Simulation summary

DFT-HSE06 gives a Si dangling bond (backed by three C) with N in place of the Si near the interface of SiO2 on 4H-SiC(11-20) (0.8 Å into the 4H-SiC from interface 2) (remark: one site in one model) a total spin magnetization in charge state 0 of 0.00 Bohr magnetons, a nearest-neighbor distance of the N atom, to C, charge state 0 of 1.539 Å and an intrinsic atomic orbital (IAO) partial charge of N in charge state 0 of -0.27 e.